Calculated properties

Calculations on Ga2Al2PAs2Sb (P2) with PBE yield a CBM effective mass of 0.07 m_0.
With PBE+D3(BJ), we obtain for Cs3BrI2 (Cmmm) a CBM effective mass of 0.29 m_0.
Calculations on a two-dimensional crystal of BiSb5Te9 (Cm) (layer count 1) with r2SCAN+D3(BJ) yield a CBM effective mass of 0.11 m_0.
With PBEsol, we obtain for a two-dimensional crystal of NbSe2Br2 (P-1) (2L) a CBM effective mass of 1.71 m_0.
Calculations on a two-dimensional crystal of monoclinic indium monoselenide (layer count 1) with LDA yield a CBM effective mass of 0.32 m_0.
Calculations on ordered GaP0.8As0.2 (Imm2) with PW91 yield a CBM effective mass of 0.08 m_0.
Calculations on YSc2F9 (P-3m1) with r2SCAN+D3(BJ)-ATM (remark: doubtful) yield a CBM effective mass of 2.20 m_0.
With PBE, we obtain for ZrHf3Sr4O12 (P4/m) a CBM effective mass of 0.65 m_0.